{"compound": "rhombohedral NbTi3C4", "space_group": "R-3m, rhombohedral", "method": "MACE-MPA-0 (machine-learned potential)", "bulk modulus B [GPa]": 281}
{"compound": "orthorhombic AgCuO4", "space_group": "Amm2, orthorhombic", "system": "at 7.5 gigapascals", "method": "PET-MAD-S 1.6 (machine-learned potential)", "average volume per atom [Å3/atom]": 9.7}
{"compound": "orthorhombic SnSSe", "space_group": "I212121, orthorhombic", "method": "LDA", "remark": "doubtful: it relaxed to a cell whose proportions differ from the given one's by over 8%", "formation energy from the elements [eV per atom]": -0.30}
{"compound": "In4PAs2Sb", "space_group": "P3m1", "method": "PET-MAD-S 1.6 (machine-learned potential)", "Voigt–Reuss–Hill shear modulus [GPa]": 24.95, "Hill Young's modulus E_H [GPa]": 64.95, "stiffness matrix element C11 [GPa]": 88.32, "stiffness matrix element C12 [GPa]": 39.95, "stiffness matrix element C13 [GPa]": 31.62, "stiffness matrix element C33 [GPa]": 108.4}
{"compound": "rhombohedral PbCdSe2", "space_group": "R3m, rhombohedral", "method": "HSE06@PBE", "calculated smallest valence-to-conduction band gap at the same k-point [eV]": 1.874}
{"compound": "orthorhombic NbSi4C5", "space_group": "Imm2, orthorhombic", "method": "PBEsol", "average DOS within approximately ±0.2 eV of the Fermi level [states/eV per atom]": 0.214}
{"compound": "orthorhombic Na3LiZn2S4", "space_group": "Imm2, orthorhombic", "system": "at 10 gigapascals", "method": "PBEsol", "calculated smallest valence-to-conduction band gap at the same k-point [eV]": 1.810}
{"compound": "KLiH2O2", "space_group": "Pm", "system": "-2% biaxial strain in the (100) plane", "method": "HSE06@PBE", "calculated band gap [eV]": 4.79}
{"compound": "Mg2CdCo3O6", "space_group": "P3m1", "method": "optB88-vdW", "magnetization M [Bohr magnetons per atom]": 0.75}
{"compound": "rhombohedral Ge3Si", "space_group": "R3m, rhombohedral", "method": "LDA", "average volume per atom [Å3/atom]": 21.2}
{"compound": "tetragonal GaAl6As7", "space_group": "I-4m2, tetragonal", "method": "PBEsol", "average volume per atom [Å3/atom]": 22.9}
{"compound": "tetragonal YSiGeNbS8", "space_group": "I-4m2, tetragonal", "system": "(001) in-plane biaxial strain of -3%, no out-of-plane cell relaxation", "method": "MACE-MPA-0 (machine-learned potential)", "E_strained − E_unstrained [meV per atom]": 16.75, "average in-plane stress (σ_xx + σ_yy)/2 (tensile > 0) [GPa]": -4.380}
{"compound": "wurtzite MgO", "space_group": "P63mc", "system": "+1.12% shear strain between [1-100] and [11-20]", "method": "rigid-ion Morse (force field)", "lowest optical phonon frequency at Γ (imaginary shown as negative) [cm^-1]": 158.3}
{"compound": "rhombohedral InAlO3", "space_group": "R32, rhombohedral", "system": "+0.75% axial strain in the [1-100] direction", "method": "LDA", "remark": "doubtful", "hole effective mass m_h* harmonically averaged over directions [m0]": 1.652}
{"compound": "hexagonal Si", "space_group": "P63/mmc, hexagonal", "method": "PBE+SOC", "calculated band gap [eV]": 0.00, "experimental value": "Si (phase not stated): band gap = 1.12 eV (near room temperature)"}
{"compound": "tetragonal Ga4NPAs2", "space_group": "P-42m, tetragonal", "method": "PBEsol", "a-axis length [Å]": 5.305, "unit-cell parameter c [Å]": 5.332, "mass density [g/cm3]": 5.241, "average nearest-neighbor distance ⟨d_NN⟩ [Å]": 2.184}